Computed values

LDA gives BiIn2LaTe4 in P2/m (+2.4% biaxial strain in the (001) plane) an atomic volume of 34 A^3/atom.
r²SCAN gives SrIrRh in Imma a lattice parameter along the a axis of 5.287 Å, a unit-cell edge length b of 5.529 Å, a cell parameter along the c axis of 7.790 Å, a density of 11.16 g cm⁻³ and a nearest-neighbor distance averaged over all atoms of 2.836 Å.
rVV10 gives Ge2Sn2S3Te in Amm2 a direction-averaged hole mass mh (harmonic mean) of 0.355 m_0.
HSE06 gives B3As2Sb in Imm2 (+1.2% biaxial strain in the (010) plane) a theoretical band gap Eg of 1.5 eV.
r²SCAN gives Pd2YGe2 in I4/mmm (+1% uniaxial strain along [100]) (remark: without LO-TO splitting) a highest-frequency Γ mode without LO–TO splitting of 259 1/cm.
MACE-MPA-0 (machine-learned potential) predicts that Ni5Ta in Cmmm has a G_VRH of 96.86 GPa, a VRH-averaged elastic modulus E of 252.2 GPa, a Poisson's ratio from the Hill-averaged bulk and shear moduli of 0.302, an aggregate compressional wave velocity VP of 5.571 km/s, a polycrystalline shear wave velocity of 2.967 km/s and a Debye temperature from elastic constants of 431.9 K.
r²SCAN predicts that antiperovskite InEr3C in Pm-3m (remark: not the ground state) has an electronic density of states near the Fermi level (within about 0.2 eV) of 1.567 states/eV per atom, an electron spin polarization in an energy window around EF of -92.96 % and a largest on-site spin moment of 2.886 μ_B.
DD-r2SCANH gives cotunnite (PbCl2) in Pnma a theoretical smallest direct gap of 5.700 eV. Experiment gives PbCl2 (Pnma) a band gap of 4.86 eV (orthorhombic, 5 K, from n=1 and n=2 excitons, assumed hydrogenic, exciton series).